When the Al_Sn defect in SnIr₂La₅ in Fmmm (1 in 4) is calculated with HSE06, the density of states within about 0.4 eV of the Fermi energy is 0.800 states/eV per atom.
When the Ga_Sn defect (8-fold site) in Sn₅AgSr₂ in I4mm (1 in 20) is calculated with r²SCAN+SOC, the density of states within about 0.4 eV of the Fermi energy is 0.373 states/eV per atom.
We ran PBEsol on the Nb_Ti defect (13-fold site) in In₂Ti₄C in I4₁/amd (1 in 16) and found that its density of states within about 0.4 eV of the Fermi energy is 0.739 states/eV per atom.
We ran r²SCAN on In₂Au₂CaBa in C2/m and found that its density of states within about 0.4 eV of the Fermi energy is 0.615 states/eV per atom.
We ran HSE03+SOC on a neutral Sc vacancy (next to 12 Al and 4 Sc) in LaSc3Al8 in Cm (36-atom cell) and found that its density of states within about 0.4 eV of the Fermi energy is 0.477 states/eV per atom.
We ran SOGGA on the Fe_Mn defect in L21 Co₂MnGe (1 in 8) and found that its density of states within about 0.4 eV of the Fermi energy is 0.414 states/eV per atom, its total spin magnetic moment of the cell is 41 μB and its highest spin moment of any atom is 3.056 μB.
When neutral antisite vanadium on the Si sublattice in AuV₆Si in Pm3̄ (32-atom cell) is calculated with PBEsol, the density of states within about 0.4 eV of the Fermi energy is 1.217 states/eV per atom, the total spin magnetic moment of the cell is 0.000 μB and the highest spin moment of any atom is 0.000 μB.
We ran PBEsol on rock-salt ScSe in Fm-3m and found that its density of states within about 0.4 eV of the Fermi energy is 0.620 states/eV per atom.
We ran HSE12 on the v_Ga[0] defect (next to 6 Cu, 7 Ga and 1 Sc) in Ga₇Cu₅Sc in C2 (26-atom cell) and found that its density of states within about 0.4 eV of the Fermi energy is 0.221 states/eV per atom.
When the v_Rh[0] defect in AuRh₂Y₅ in Fmmm (32-atom cell) is calculated with r²SCAN, the density of states within about 0.4 eV of the Fermi energy is 0.888 states/eV per atom.
When Co₂CrTi in P4/mmm is calculated with PBEsol, the density of states within about 0.4 eV of the Fermi energy is 0.721 states/eV per atom, the DOS spin polarization near E_F is 46.65 % and the highest spin moment of any atom is 2.111 μB.
We ran LDA on SnTa₃ in Pm3̄n and found that its density of states within about 0.4 eV of the Fermi energy is 1.014 states/eV per atom.
When the Sn_Cr defect (next to 4 Cr and 4 Ti) in MnCr₂Ti in F4̄3m (1 in 16) is calculated with r²SCAN, the density of states within about 0.4 eV of the Fermi energy is 0.741 states/eV per atom.
When Nb2IrRh in P4/mmm is calculated with HSE06, the density of states within about 0.4 eV of the Fermi energy is 0.669 states/eV per atom, the G_VRH is 98.90 GPa, the polycrystalline Young's modulus (Hill) is 264.0 GPa, the c11 is 334.9 GPa, the c12 is 249.8 GPa and the c13 is 194.8 GPa.
When Ti5In2 in C2/m is calculated with GAM, the density of states within about 0.4 eV of the Fermi energy is 1.181 states/eV per atom.
When the Fe_Nb defect (4-fold site) in Nb₃Si₂ in P4/mbm (8.33% Fe) is calculated with PBEsol, the density of states within about 0.4 eV of the Fermi energy is 0.564 states/eV per atom, the DOS spin polarization near E_F is -12.52 %, the total spin magnetic moment of the cell is 2.202 μB and the highest spin moment of any atom is 2.077 μB.
We ran LDA on TiTa₃Nb₂Hf₂C₈ in P1 and found that its density of states within about 0.4 eV of the Fermi energy is 0.309 states/eV per atom.
When the Pd_Y[0] defect (site 1 of 2) in Sn₂InPd₂RhY₃ in Cm (27-atom cell) is calculated with HISS, the density of states within about 0.4 eV of the Fermi energy is 0.413 states/eV per atom.
We ran PBEsol on TiBiO4 in Cmcm and found that its density of states within about 0.4 eV of the Fermi energy is 0.632 states/eV per atom.
When MgTiTa in P4/nmm is calculated with HSE12, the density of states within about 0.4 eV of the Fermi energy is 0.581 states/eV per atom.
We ran LDA on Th3Pt4 in R-3 and found that its density of states within about 0.4 eV of the Fermi energy is 0.676 states/eV per atom.
When the v_Pt[0] defect in PtRh in P4/nmm (32-atom cell) is calculated with r²SCAN+SOC, the density of states within about 0.4 eV of the Fermi energy is 1.399 states/eV per atom.
When the Pd_Rh defect in L12 Rh₃Nb (8.33% Pd) is calculated with revTPSS, the density of states within about 0.4 eV of the Fermi energy is 0.632 states/eV per atom.
We ran mBEEF on a neutral Mg-on-Pd antisite in MgPd2Ga in P4/mmm (32-atom cell) and found that its density of states within about 0.4 eV of the Fermi energy is 0.365 states/eV per atom.
When AlB2-type niobium diboride in P6/mmm is calculated with LDA, the density of states within about 0.4 eV of the Fermi energy is 0.345 states/eV per atom.
We ran HISS on SrScPd2Al in I-4m2 and found that its density of states within about 0.4 eV of the Fermi energy is 0.520 states/eV per atom.
We ran r²SCAN on Mo₄TaTi in Cmmm and found that its density of states within about 0.4 eV of the Fermi energy is 0.617 states/eV per atom.
We ran r²SCAN on the Auᵢ[0] defect in Ag₇Au₅ in Pmm2 (36-atom cell) (remark: doubtful) and found that its density of states within about 0.4 eV of the Fermi energy is 0.244 states/eV per atom.
We ran MS-PBEl on GaCu₂Ti₃ in P4/mmm and found that its density of states within about 0.4 eV of the Fermi energy is 0.990 states/eV per atom.
We ran r²SCAN on Lu substituting for Ru in RuB2 in Pmmn (1 in 8) and found that its density of states within about 0.4 eV of the Fermi energy is 0.270 states/eV per atom.
When the P_C defect (site 2 of 2) in W₄C₃ in I4/mmm (1 in 15) is calculated with SG4, the density of states within about 0.4 eV of the Fermi energy is 0.428 states/eV per atom.
When Al₅W in P6₃22 is calculated with LAK, the density of states within about 0.4 eV of the Fermi energy is 0.180 states/eV per atom.